AcHgTl (#186) / PBEsol / formation energy from the elements: -0.51 eV atom⁻¹
Ag$_3$TeSe$_4$ (#65) / PBEsol / formation energy from the elements: -0.04 eV atom⁻¹
AgCo$_4$GaSe$_8$ (#216) / r²SCAN / formation energy from the elements: -0.38 eV atom⁻¹
Mg$_2$Te$_3$O$_8$ (#15) / r²SCAN / formation energy from the elements: -1.74 eV atom⁻¹
defect chalcopyrite HgAl$_2$S$_4$ / r²SCAN / formation energy from the elements: -0.99 eV atom⁻¹
Sc3AgS (Cmcm) / r²SCAN / formation energy from the elements: -0.95 eV atom⁻¹
Ca2HgSe3 (Cc) / r2SCAN+rVV10 / formation energy from the elements: -1.37 eV atom⁻¹
La3Lu2Ga3O12 (Ia-3d) / r²SCAN / formation energy from the elements: -3.21 eV atom⁻¹